Calculated properties

| formula | case | functional | remark | result |
|---|---|---|---|---|
| bare W(110) surface | reaction SiH2I2 → SiH2I* + I* at a full inhibitor layer of butanethiol (bound by BuSH → C4H9S* + ½ H2; 6.1 per nm²), less one molecule per cell,, 1.48 nm² of surface per supercell | optB88-vdW//r2SCAN+rVV10 | not checked against measurements; a product has no bond to the surface, and might desorb; other bonds change too; the inhibitors move aside, over an unknown barrier; the reference layer relaxed to a lower form | energy of the adsorbed products relative to the separated reactants -2.24 eV |
| surface-hydroxylated (-111)-oriented monoclinic HfO2 carrying 2.3 terminally bound and 2.3 bridged OH per nm² | reaction O-H* + Hf(NEtMe)4 → O-Hf(NEtMe)3* + HNEtMe (Hf(NEtMe)4 = tetrakis(ethylmethylamido)hafnium), 1.31 nm² of surface per supercell | HSE06-D3(BJ)//r2SCAN+rVV10 | not checked against measurements | energy of the adsorbed products relative to the separated reactants -3.37 eV; reaction energy including product desorption, relative to the separated reactants -2.89 eV; ΔEr for non-interacting reactants going to non-interacting products, with the surface annealed -3.14 eV; product desorption energy 0.48 eV |
| a-Si3N4 surface bearing 4.3 NH2 groups and 4.3 NH groups per nm² | reaction C4H7O2* + H2O → nPrCOOH + OH* at a full inhibitor layer of butanoic acid (bound by nPrCOOH + NH2* → C4H7O2* + NH3; 4.3 per nm²), 1.16 nm² of surface per supercell | HSE06-D3(BJ)//r2SCAN+rVV10 | r2SCAN+rVV10 missed its lab check on layers' densities and losses; its edge-sharing tetrahedra may be unusually reactive; one patch of a glass that a learned potential made; the slab has a lower form | energy of the adsorbed products relative to the separated reactants -0.47 eV; reaction energy including product desorption, relative to the separated reactants 0.10 eV; product desorption energy 0.58 eV |
| Si0.5Ge0.5(100) with OH on each dimer's Si and H on its Ge, on alternate sides of the row | reaction O-H* + Hf(NMe2)4 → O-Hf(NMe2)3* + HNMe2 (Hf(NMe2)4 = tetrakis(dimethylamido)hafnium), 1.22 nm² of surface per supercell | r2SCAN+rVV10 | not checked against measurements; one random arrangement of the alloy | energy of the adsorbed products relative to the separated reactants -2.31 eV; reaction energy including product desorption, relative to the separated reactants -1.49 eV; product desorption energy 0.83 eV |